r2SCAN meta-GGA predicts that BaAuInSn2 intermetallic (Imm2) has a field gradient Vzz (Au) of -2.82 ×10²¹ V/m² and a field gradient's asymmetry (Au) of 0.85. r²SCAN+U+rVV10 gives cesium mercury manganese bromide (Cs3HgMn2Br9) (R3m) a field gradient Vzz (Hg) of -1.78 ×10²¹ V/m², a field gradient's asymmetry (Hg) of 0.06, a quadrupole coupling size (Hg) of 16.6 MHz and a highest NQR line (Hg) of 8.33 MHz. r2SCAN meta-GGA predicts that MnPtZn2 intermetallic (I4/mmm) has a field gradient Vzz (Pt) of -6.83 ×10²¹ V/m² and a field gradient's asymmetry (Pt) of 0.23. r2SCAN meta-GGA predicts that Hf3Pd12Au (P4/mmm) has a field gradient Vzz (Au) of 3.17 ×10²¹ V/m², a field gradient's asymmetry (Au) of 0.00, a quadrupole coupling size (Au) of 42.0 MHz and a highest NQR line (Au) of 21.0 MHz. r²SCAN+rVV10 predicts that mercury tin sulfide (Hg2Sn3S8) (C2/m) has a field gradient Vzz (Hg) of 48.8 ×10²¹ V/m², a field gradient's asymmetry (Hg) of 0.04, a quadrupole coupling size (Hg) of 457 MHz and a highest NQR line (Hg) of 228 MHz. r2SCAN meta-GGA gives HfNb2Pd5Pt4 (I4/mmm) a field gradient Vzz (Pt) of 4.21 ×10²¹ V/m² and a field gradient's asymmetry (Pt) of 0.02. r2SCAN meta-GGA gives yttrium platinum germanide (Y2PtGe6) (Amm2) a field gradient Vzz (Pt) of -6.85 ×10²¹ V/m² and a field gradient's asymmetry (Pt) of 0.52. r2SCAN meta-GGA predicts that Sc5AuAl4 intermetallic (P4/mmm) has a field gradient Vzz (Au) of -4.50 ×10²¹ V/m², a field gradient's asymmetry (Au) of 0.00, a quadrupole coupling size (Au) of 59.6 MHz and a highest NQR line (Au) of 29.8 MHz. r2SCAN meta-GGA predicts that Ca2AuIn3 intermetallic (Pmm2) has a field gradient Vzz (Au) of 38.7 ×10²¹ V/m², a field gradient's asymmetry (Au) of 0.09, a quadrupole coupling size (Au) of 511 MHz and a highest NQR line (Au) of 256 MHz. r²SCAN+rVV10 predicts that lead mercury bromide (Pb4HgBr8) (C2/m) has a field gradient Vzz (Hg) of -2.55 ×10²¹ V/m², a field gradient's asymmetry (Hg) of 0.58, a quadrupole coupling size (Hg) of 23.9 MHz and a highest NQR line (Hg) of 12.6 MHz. r2SCAN meta-GGA predicts that magnesium osmium oxide (MgOs2O6) (P4_2/mnm) has a field gradient Vzz (Os) of 7.67 ×10²¹ V/m² and a field gradient's asymmetry (Os) of 0.83. r2SCAN meta-GGA gives PrTiGe (P4/nmm) a field gradient Vzz (Ti) of -0.68 ×10²¹ V/m², a field gradient's asymmetry (Ti) of 0.84, a quadrupole coupling size (Ti) of 4.04 MHz, a highest NQR line (Ti) of 0.800 MHz, a field gradient Vzz (Ge) of 3.27 ×10²¹ V/m² and a field gradient's asymmetry (Ge) of 0.07. r2SCAN meta-GGA gives Fe3Rh3Pt2 intermetallic (Pmmm) a field gradient Vzz (Pt) of -5.39 ×10²¹ V/m² and a field gradient's asymmetry (Pt) of 0.70. r²SCAN+U+rVV10 gives Tl2CrCl3F (Cmmm) a field gradient Vzz (Tl) of 1.59 ×10²¹ V/m², a field gradient's asymmetry (Tl) of 0.24, a field gradient Vzz (Cr) of 6.07 ×10²¹ V/m², a field gradient's asymmetry (Cr) of 0.70, a quadrupole coupling size (Cr) of 22.0 MHz and a highest NQR line (Cr) of 11.9 MHz. r2SCAN meta-GGA predicts that Hf4PtAg (P4/mmm) has a field gradient Vzz (Pt) of -22.2 ×10²¹ V/m² and a field gradient's asymmetry (Pt) of 0.00. r2SCAN meta-GGA predicts that SrScPt2 (P4/mmm) has a field gradient Vzz (Pt) of -4.52 ×10²¹ V/m² and a field gradient's asymmetry (Pt) of 0.00. r2SCAN meta-GGA gives BaPtZn2 intermetallic (R-3m) a field gradient Vzz (Pt) of 17.5 ×10²¹ V/m² and a field gradient's asymmetry (Pt) of 0.00. r2SCAN meta-GGA predicts that lanthanum copper silicide (La4Cu3Si) (Pmm2) has a field gradient Vzz (Si) of -1.26 ×10²¹ V/m² and a field gradient's asymmetry (Si) of 0.54. r2SCAN meta-GGA predicts that hafnium iridium silicide (Hf4IrSi) (P4/mcc) has a field gradient Vzz (Hf) of 12.0 ×10²¹ V/m², a field gradient's asymmetry (Hf) of 0.69, a quadrupole coupling size (Hf) of 980 MHz, a highest NQR line (Hf) of 199 MHz, a field gradient Vzz (Ir) of -29.1 ×10²¹ V/m² and a field gradient's asymmetry (Ir) of 0.00. r2SCAN meta-GGA gives SrLa4Pt4 intermetallic (I4/m) a field gradient Vzz (Pt) of -11.5 ×10²¹ V/m² and a field gradient's asymmetry (Pt) of 0.28. r2SCAN meta-GGA predicts that NiPt2 intermetallic (Immm) has a field gradient Vzz (Pt) of -1.22 ×10²¹ V/m² and a field gradient's asymmetry (Pt) of 0.83. r2SCAN meta-GGA predicts that Ca5Rh2Au2 intermetallic (Cmce) has a field gradient Vzz (Au) of -3.85 ×10²¹ V/m², a field gradient's asymmetry (Au) of 0.87, a quadrupole coupling size (Au) of 50.9 MHz and a highest NQR line (Au) of 28.5 MHz. r2SCAN meta-GGA predicts that LaPtAuAl5 intermetallic (Imm2) has a field gradient Vzz (Au) of -2.81 ×10²¹ V/m², a field gradient's asymmetry (Au) of 0.18, a quadrupole coupling size (Au) of 37.2 MHz and a highest NQR line (Au) of 18.7 MHz. r2SCAN meta-GGA gives La3AuSi3 (Imm2) a field gradient Vzz (Au) of 36.4 ×10²¹ V/m², a field gradient's asymmetry (Au) of 0.01, a quadrupole coupling size (Au) of 481 MHz and a highest NQR line (Au) of 240 MHz.